Calculated properties

hybrid DFT (HSE06) run on Ga3AlN2As2 in Cm finished: near-Fermi-level density of states (DOS, window half-width ≈ 0.4 eV) = 0.076 states/eV per atom
DFT (PBEsol) run on orthorhombic Fe₅IrCo₈ in Amm2 finished: cell volume per atom = 11 A^3/atom
DFT (LDA) run on triclinic RbICl(100) in P1̄, 13.7 Å film finished: EA = 3.8 eV
hybrid DFT (HSE06) run on cubic IrCoGe₂(110) in Fm3̄m, 8.5 Å film finished: total magnetic moment per atom = 0.4 μB/atom
optB88-vdW run on monoclinic OsSbTe(110) in P2₁/c, 8.9 Å film finished: WF = 4.7 eV
DFT (PBEsol) run on rhombohedral MgHgO₂ in R3̄m finished: cell volume per atom = 13 A^3/atom
PBEsol0 run on CaPbGeO4 in Fdd2 finished: computed energy gap = 4.8 eV
PET-OMat-S (machine-learned potential) run on Ni2In2Bi in P3m1, Si substituting for Bi, 1 in 6 finished: substitution energy = -0.6 eV
HISS run on Zn2BiVO6 in P-1, Cd substituting for Bi, 1 in 4 finished: computed occupied-unoccupied gap = 3.029 eV, net spin magnetic moment per cell = 1 μB, largest single-site spin moment (m_max) = 0.853 μB
DFT (PBEsol) run on rhombohedral HfCoPtIn in R3m, neutral In monovacancy (V_In), 32-atom cell, from the pure elements finished: formation energy = 2.8 eV
vdW-DF2 run on monoclinic BaPt₂Sb₂(110) in C2/m, 9.5 Å film finished: WF = 4.0 eV
DFT (r2SCAN) run on tetragonal Na₅CuO₂Te in P4/mmm, As substituting for Te (As_Te), 1 in 4 finished: largest single-site spin moment (m_max) = 0.505 μB
DFT (PBEsol) run on tetragonal AgBiF₄(101) in P4/mmm, 13.0 Å film finished: computed energy gap = 1.9 eV
HISS run on tetragonal TaMo₈ in I4/mmm, W substituting for Mo (W_Mo) (next to 6 Mo and 2 Ta), 1 in 24 finished: near-Fermi-level density of states (DOS, window half-width ≈ 0.4 eV) = 0.397 states/eV per atom
AM05+U run on tetragonal Ti₈N₄O in P4̄m2 finished: near-Fermi-level density of states (DOS, window half-width ≈ 0.4 eV) = 0.587 states/eV per atom
DFT (PBEsol) run on tetragonal SrHfO3 in I4/mcm, Ir substituting for Sr, 1 in 6 finished: net spin magnetic moment per cell = 3 μB